Compound	Symmetry	Functional	Result
MoSeF9	P63	r²SCAN+U+rVV10	formation energy -2.24 eV per atom
Hg2XeF6	#64	DFT (r2SCAN)	volume 17.5 Å³ per atom